Within DFT-r2SCAN, a 2D slab of tantalum disulfide (two monolayers stacked with a 180° twist, sulfur above sulfur) is found to have a workfunction of 5.17 eV.